DFT results

Compound; Functional; Work of separation per unit area [J m⁻²]; Shortest distance across the interface [Å]; Interfacial dipole shift [eV]
AlInN₂(100) [Pmc2₁] [wurtzite (11-20)] on BiO₂(100) [C2/c]; r2SCAN+rVV10; 1.34; 1.72; 1.70